Simulation summary

Compound & Space group & Functional & Result \\
\hline
F$_6$Hg$_2$Mg$_2$O & Fd-3m & DFT-r2SCAN & bulk over shear modulus 2.81; longitudinal sound speed 4.80 km/s; transverse sound speed 2.36 km/s; mean sound speed 2.65 km/s; Debye temperature 340 K; minimum lattice thermal conductivity 0.99 W/(m K) \\
Sr2Pd4Zn5 & Fmmm & DFT-r2SCAN & absorption of a small sphere in water (400 to 700 nm) 27 μm²/μm³; absorption of a small sphere in water (700 to 1350 nm) 4.3 μm²/μm³ \\
Gd$_5$O$_{24}$Y$_{11}$ & P1 & DFT-r2SCAN & mean electron effective mass 0.65 electron masses \\
AsAuO$_3$ & C2/m & DFT-r2SCAN & calculated band gap 0.00 eV \\
Ba4RhO6 & R-3c & DFT-r2SCAN & electrons per atom (filled shells, Ba 5p) 5.8; band centre from the valence band top (filled shells, Ba 5p) -11.77 eV; electrons per atom (filled shells, Rh 4d) 7.1; band centre from the valence band top (filled shells, Rh 4d) -3.20 eV; electrons per atom (filled shells, O 2p) 5.2; band centre from the valence band top (filled shells, O 2p) -2.47 eV \\
SrIr6In12 & R-3m & DFT-r2SCAN & colour CIELAB (L*) 76; colour CIELAB (a*) 0.00; colour CIELAB (b*) 4; colour CIELAB (C*) 4 \\
IrRhY$_2$ & P4/mmm & DFT-r2SCAN & mean Bader charge (Y) 1.66 e; mean Bader charge (Rh) -1.52 e; mean Bader charge (Ir) -1.79 e \\
MnTe$_2$Y$_6$ & P-62m & r2SCAN+rVV10 & shear modulus 34.0 GPa; Young's modulus 85.2 GPa; Poisson ratio 0.25; density 5.66 g/cm³; hydrostatic bulk modulus 56.6 GPa; universal anisotropy index 0.38 \\
CsZnVCl6 & C2 & r2SCAN+U+rVV10 & hole mass (along b) 11 m_e; hole mass (at 18° from a) 26 m_e \\
CuAu-type BiLi & - & DFT-r2SCAN & interband ε2 (0.5 eV) 31; interband ε2 (0.75 eV) 15; interband ε2 (1 eV) 4.6; interband ε2 (1.25 eV) 2.2; interband ε2 (1.5 eV) 1.2; interband ε2 (2 eV) 0.56 \\
In4Br7 & C2/c & r2SCAN+rVV10 & electron mass (along a) 0.60 m_e; electron mass (along b) 0.68 m_e; electron mass (normal to the ab plane) 2.4 m_e \\
Ag$_4$GaMg$_5$ & P4/mmm & DFT-r2SCAN & wavelength (dip in reflectance) 630 nm; reflectance (dip in reflectance) 76 % \\
K2UTeO7 & P21/c & r2SCAN shifted to the HSE06 gap & refractive index at 589 nm (nearly perpendicular to the ab plane) 1.83; refractive index at 589 nm (along b) 1.86; refractive index at 589 nm (at 10° from a) 1.87 \\
Bi$_2$O$_8$PuTl & C2/m & DFT-r2SCAN & mean Bader basin volume (Tl) 18.6 Å³; mean Bader basin volume (Bi) 18.6 Å³; mean Bader basin volume (Pu) 13.3 Å³; mean Bader basin volume (O) 15.2 Å³ \\
Gd$_3$Ge$_{13}$Os$_4$ & Pm-3n & DFT-r2SCAN & electrons per atom (filled shells, Ge 4s) 1.4; band centre from the Fermi level (filled shells, Ge 4s) -8.50 eV; electrons per atom (filled shells, Ge 4p) 2.6; band centre from the Fermi level (filled shells, Ge 4p) -3.45 eV \\
Ni$_{15}$O$_{16}$ & R-3m & r2SCAN+U & electrons per atom (filled shells, Ni 3d) 8.2; band centre from the Fermi level (filled shells, Ni 3d) -3.16 eV; electrons per atom (filled shells, O 2p) 5.2; band centre from the Fermi level (filled shells, O 2p) -3.68 eV \\
AgF$_3$Zn & P4/mbm & DFT-r2SCAN & calculated least direct gap 1.84 eV \\
Ca$_4$Ga$_3$Pd$_2$ & C2/m & DFT-r2SCAN & unscreened plasma energy of free electrons 3.43 eV; least unscreened plasma energy over polarisations 2.93 eV; lowest plasmon 11.16 eV; plasmonic quality −ε1/ε2 at 633 nm 0.72; sunlight absorbed by an opaque piece 35 %; daylight through a 10 nm film 38 % \\
Na2Ru2O7 & C2/m & DFT-r2SCAN & electron mass (at 5° from a) 3.7 m_e; electron mass (at 5° from the normal to the ab plane) 9.8 m_e \\
Au$_4$GaIn$_3$Sr$_2$ & P-4m2 & DFT-r2SCAN & formation energy -0.60 eV per atom \\
Rh$_5$ZnZr$_6$ & Immm & DFT-r2SCAN & mean Bader basin volume (Zr) 14.0 Å³; mean Bader basin volume (Rh) 22.9 Å³; mean Bader basin volume (Zn) 16.6 Å³ \\
GeInPd$_6$ & P4/mmm & DFT-r2SCAN & quadrupole coupling size (Ge) 2.80 MHz; highest NQR line (Ge) 0.467 MHz \\
O$_9$Pu$_3$Tl & P-1 & r2SCAN+U & magnetisation 0.37 T \\
F$_6$HgMgSr & P-31c & DFT-r2SCAN & formation energy -3.17 eV per atom \\